DFT results

According to HSE06, (Si, Ti)-codoped t-HfO₂ (P42/nmc) with dopants on 3.12% and 3.12% of cation sites, respectively (0 GPa, Hf₃₀SiTiO₆₄ quasirandom supercell, single configuration) (remark: not checked against measurements; the tetragonal cell is distorted, and is tetragonal only on average) has a pseudocubic short-axis length of 5.052 Å, an intermediate pseudo-cubic cell parameter of 5.054 Å and a long-axis lattice parameter of the pseudocubic cell of 5.199 Å.
At the r²SCAN level, gadolinium and silicon co-doped monoclinic Hf₀.₅Zr₀.₅O₂ (P21/c) on 12.5% and 6.25% of cation sites respectively, with 3.12% of O sites vacant for charge compensation (0 GPa, Hf₁₃Zr₁₃Gd₄Si₂O₆₂ quasirandom supercell, single configuration) (remark: not checked against measurements) shows a pseudocubic short-axis length of 5.221 Å, an intermediate pseudo-cubic cell parameter of 5.240 Å and a long-axis lattice parameter of the pseudocubic cell of 5.324 Å.
According to r2SCAN+rVV10, monoclinic P21/c ZrO₂ (coherent with the (001) plane of the polar phase at 0% biaxial strain, in its own most stable orientation) (remark: not checked against measurements) has a pseudocubic short-axis length of 5.061 Å, an intermediate pseudo-cubic cell parameter of 5.269 Å and a long-axis lattice parameter of the pseudocubic cell of 5.271 Å.
At the r²SCAN level, monoclinic (P21/c) HfO₂ with Sc on 3.12% of cation sites and H on 1.56% of anion sites (0 GPa, Hf₃₁ScO₆₃H quasirandom supercell, single configuration) (remark: not checked against measurements) shows a pseudocubic short-axis length of 5.116 Å, an intermediate pseudo-cubic cell parameter of 5.175 Å and a long-axis lattice parameter of the pseudocubic cell of 5.293 Å.
According to r²SCAN, (Ta, N)-codoped Pbcn Hf₀.₅Zr₀.₅O₂ with 6.25% of the cations replaced by Ta and 3.12% of the anions by N (0 GPa, Hf₁₅Zr₁₅Ta₂O₆₂N₂ quasirandom supercell, single configuration) (remark: not checked against measurements) has a pseudocubic short-axis length of 4.937 Å, an intermediate pseudo-cubic cell parameter of 5.217 Å and a long-axis lattice parameter of the pseudocubic cell of 5.731 Å.
According to r²SCAN, Mg-doped m-HfO₂ (P21/c), 6.25 cat% Mg, with 3.12% compensating O vacancies (0 GPa, Hf₃₀Mg₂O₆₂ quasirandom supercell, single configuration) (remark: not checked against measurements) has a pseudocubic short-axis length of 5.120 Å, an intermediate pseudo-cubic cell parameter of 5.153 Å and a long-axis lattice parameter of the pseudocubic cell of 5.291 Å.
According to r²SCAN, antipolar o-ZrO₂ (Pbca) with 12.5% Sb cation substitution compensated by 3.12% vacancies on the O sublattice (0 GPa, Zr₂₈Sb₄O₆₂ quasirandom supercell, single configuration) (remark: not checked against measurements) has a pseudocubic short-axis length of 5.097 Å, an intermediate pseudo-cubic cell parameter of 5.152 Å and a long-axis lattice parameter of the pseudocubic cell of 5.283 Å.
At the HSE06 level, Cd-doped tetragonal (P42/nmc) Hf₀.₅Zr₀.₅O₂ with Cd on 9.38% of cation sites and compensating vacancies on 4.69% of O sites (0 GPa, Zr₁₅Hf₁₄Cd₃O₆₁ quasirandom supercell, single configuration) (remark: not checked against measurements; the tetragonal cell is distorted, and is tetragonal only on average) shows a pseudocubic short-axis length of 5.104 Å, an intermediate pseudo-cubic cell parameter of 5.114 Å and a long-axis lattice parameter of the pseudocubic cell of 5.134 Å.
According to LDA, polar orthorhombic (Pca21) HfO₂ with Ti on 6.25% of the cation sites (-1% biaxial strain relative to the polar phase's (001) plane, lowest-energy orientation for this phase, one Hf₃₀Ti₂O₆₄ SQS cell) (remark: not checked against measurements) has a pseudocubic short-axis length of 4.908 Å, an intermediate pseudo-cubic cell parameter of 5.016 Å and a long-axis lattice parameter of the pseudocubic cell of 5.118 Å.
According to PBEsol, Pca2₁ Hf₀.₅Zr₀.₅O₂ with 6.25% La on cation sites, compensated by vacancies on 1.56% of O sites (+1% biaxial strain relative to the polar phase's (001) plane, lowest-energy orientation for this phase, one Hf₁₅Zr₁₅La₂O₆₃ SQS cell) (remark: not checked against measurements) has a pseudocubic short-axis length of 5.038 Å, an intermediate pseudo-cubic cell parameter of 5.111 Å and a long-axis lattice parameter of the pseudocubic cell of 5.324 Å.
At the r2SCAN+rVV10 level, scandium and niobium co-doped o-Hf₀.₅Zr₀.₅O₂ (Pbcn), dopant contents 12.5% Sc and 12.5% Nb of cation sites (0 GPa, Hf₁₂Zr₁₂Sc₄Nb₄O₆₄ quasirandom supercell, single configuration) (remark: not checked against measurements) shows a pseudocubic short-axis length of 4.908 Å, an intermediate pseudo-cubic cell parameter of 5.188 Å and a long-axis lattice parameter of the pseudocubic cell of 5.696 Å.
At the r2SCAN+rVV10 level, non-polar orthorhombic (Pbcn) HfO2 with Ce on 12.5% of the cation sites (stress-free, one quasi-random Hf28Ce4O64 cell) shows a pseudocubic short-axis length of 4.997 Å, an intermediate pseudo-cubic cell parameter of 5.219 Å and a long-axis lattice parameter of the pseudocubic cell of 5.653 Å.
According to PBEsol, Y-W co-doped m-ZrO₂ (P21/c), 12.5 cat% Y and 6.25 cat% W (0 GPa, Zr₂₆Y₄W₂O₆₄ quasirandom supercell, single configuration) (remark: not checked against measurements) has a pseudocubic short-axis length of 5.152 Å, an intermediate pseudo-cubic cell parameter of 5.230 Å and a long-axis lattice parameter of the pseudocubic cell of 5.303 Å.
According to HSE06, tetragonal (P42/nmc) ZrO2 with Sc on 18.8% of the cation sites and compensating vacancies on 4.69% of the O sites (stress-free, one quasi-random Zr26Sc6O61 cell) (remark: not checked against measurements) has a pseudocubic short-axis length of 5.071 Å, an intermediate pseudo-cubic cell parameter of 5.074 Å and a long-axis lattice parameter of the pseudocubic cell of 5.099 Å.
According to r²SCAN, co-substituted orthorhombic HfO₂ (space group Pbcn, No. 60) with cation-site occupancies of 6.25% La and 6.25% Al and 3.12% of the O sublattice unoccupied to balance the charge (0 GPa, Hf₂₈La₂Al₂O₆₂ quasirandom supercell, single configuration) (remark: not checked against measurements) has a pseudocubic short-axis length of 4.939 Å, an intermediate pseudo-cubic cell parameter of 5.229 Å and a long-axis lattice parameter of the pseudocubic cell of 5.683 Å.
According to r²SCAN, antipolar orthorhombic ZrO₂ (space group Pbca) with substitutional silicon at 3.12% of cation sites and charge-uncompensated vacancies at 1.56% of O sites (0 GPa, Zr₃₁SiO₆₃ quasirandom supercell, single configuration) (remark: not checked against measurements) has a pseudocubic short-axis length of 5.040 Å, an intermediate pseudo-cubic cell parameter of 5.109 Å and a long-axis lattice parameter of the pseudocubic cell of 5.276 Å.